Calculated properties

Task: estimate the DFT-r2SCAN result for Mn-for-Cu substitution at the metastable Σ5 (310)[001] STGB of θ-CuAl2 (1 solute atom per 0.91 nm²) (remark: not checked against measurements).
Answer: solute-induced change in the work of separation per solute atom in the Rice-Wang model, lowest-energy site on either fracture surface (negative = embrittling) 0.08 eV, segregation-induced change in ideal work of fracture per unit area, solute at its most stable site on either fracture surface 0.01 J m-2 and E_seg^FS (substitutional in bulk CuAl2 → lowest-energy site on either fracture surface, negative = bound) -0.09 eV

Task: estimate the DFT-PBEsol result for Cl solute at the Σ9 (111)/(-1-15)[1-10] asymmetric tilt GB in fcc Cu (1 solute atom per 1.00 nm²) (remark: only its sign in r2SCAN was checked against measurements).
Answer: solute-induced change in the work of separation per solute atom in the Rice-Wang model, lowest-energy site on either fracture surface (negative = embrittling) -3.24 eV

Task: estimate the RPBE result for Ni segregated at the Σ9 (114)[1-10] symmetric tilt grain boundary in bcc Mo (1 solute atom per 0.84 nm²) (remark: only its sign in r2SCAN was checked against measurements).
Answer: solute-induced change in the work of separation per solute atom in the Rice-Wang model, lowest-energy site on either fracture surface (negative = embrittling) -0.15 eV

Q: What does RPBE+D4 give for F at the coincidence interface of Rh(111) with two sheets of graphene (1 solute per 0.81 nm², 13:16 surface-cell coincidence, twist 13.9°, graphene strain -1.6% and -1.6%) (remark: the same calculation in r2SCAN missed its lab check; an idealized interface, with no sites tried inside the graphene)?
A: The Rice-Wang strengthening potency per solute atom for solute remaining on graphene after fracture (negative for an embrittler) is 0.74 eV.

Task: estimate the DFT-r2SCAN result for P on the Ni site at the (110) twin boundary in MnP-type NiSi (1 solute atom per 0.68 nm²) (remark: not checked against measurements; the fracture surfaces are metastable).
Answer: solute-induced change in the work of separation per solute atom in the Rice-Wang model, lowest-energy site on either fracture surface (negative = embrittling) -2.97 eV, segregation-induced change in ideal work of fracture per unit area, solute at its most stable site on either fracture surface -0.70 J m-2 and E_seg^FS (substitutional in bulk NiSi → lowest-energy site on either fracture surface, negative = bound) -3.57 eV

Q: What does DFT-PBEsol give for W substituting for Ru at the Σ3 (111)[1-10] symmetric tilt grain boundary in CsCl-type RuAl (one solute atom per 0.62 nm²) (remark: not checked against measurements; the fracture surfaces are metastable)?
A: The Rice-Wang ΔW_sep per solute, no solute migration to a better surface site after cleavage (< 0 embrittling) is -0.31 eV.

Q: What does RPBE give for Al substituting for Si at the Σ11 (113)[1-10] symmetric tilt grain boundary in fluorite NiSi2 (one solute atom per 0.72 nm²) (remark: not checked against measurements)?
A: The Rice-Wang ΔW_sep per solute, no solute migration to a better surface site after cleavage (< 0 embrittling) is 0.51 eV.

Task: estimate the DFT-r2SCAN result for Cu substituting for Co at the coincidence interface of B20 CoSi(001) with Ti-terminated TiN(111) (one solute atom per 1.15 nm², matched at 6:15 surface cells, rotated by 0°, TiN strained by 1.5% and -2.4%) (remark: this method missed its lab check; an idealized interface, with no sites tried inside the TiN; the host has moments that may be an artifact; the interface was relaxed in a higher electronic state; the conductor would break within itself first).
Answer: Rice-Wang strengthening energy per solute atom (positive = strengthening, negative = embrittling), solute remaining on the CoSi surface -0.35 eV and ΔW_sep (solute on the CoSi fracture surface) -0.05 J m-2

Q: What does DFT-PBEsol give for interstitial F at the coincidence interface of Si-terminated CoSi2(111) with β-Si3N4(0001) (one impurity atom per 0.49 nm², near-coincidence match of 4:1 surface cells, in-plane rotation 0°, misfit accommodated by straining Si3N4 -1.2% and -1.2%) (remark: the same calculation in r2SCAN missed its lab check; an idealized interface, with no sites tried inside the Si3N4; the fracture surfaces are metastable)?
A: The Rice-Wang strengthening energy per solute atom (positive = strengthening, negative = embrittling), solute remaining on the CoSi2 surface is -1.52 eV.

Task: estimate the RPBE result for NiAl (CsCl prototype), Σ3 (112)[1-10] symmetric tilt grain boundary, Cu on Ni site (1 solute atom per 0.80 nm²) (remark: not checked against measurements).
Answer: solute-induced change in the work of separation per solute atom in the Rice-Wang model, lowest-energy site on either fracture surface (negative = embrittling) -0.31 eV

Q: What does r2SCAN+rVV10 give for S substituting for Si at the coincidence interface of tetragonal MoSi2(110) with two sheets of graphene (one solute atom per 0.71 nm², matched at 4:13 surface cells, rotated by 13.9°, graphene strained by 2.1% and 1.8%) (remark: the same calculation in r2SCAN missed its lab check; an idealized interface, with no sites tried inside the graphene)?
A: The Rice-Wang strengthening energy per solute atom (positive = strengthening, negative = embrittling), solute remaining on the MoSi2 surface is -0.69 eV and the ΔW_sep (solute on the MoSi2 fracture surface) is -0.16 J m-2.

Task: estimate the RPBE result for substitutional P on the Sc site at the Σ5 (310)[001] symmetric tilt grain boundary in L1₂-ordered Al3Sc (1 solute atom per 1.06 nm²) (remark: not checked against measurements).
Answer: Rice-Wang ΔW_sep per solute, no solute migration to a better surface site after cleavage (< 0 embrittling) -0.31 eV